Task: estimate the PBE0 result for Ca on Hf's site next to Ti on Hf's site in monoclinic HfO2 (P21/c) (remark: the host may rearrange around Ca_Hf–Ti_Hf(0); the host may rearrange around Ca_Hf(0)).
Answer: Eb (isolated defects minus complex) for Ca_{Hf}^0 + Ti_{Hf}^0 -> (Ca_{Hf}-Ti_{Hf})^0 0.45 eV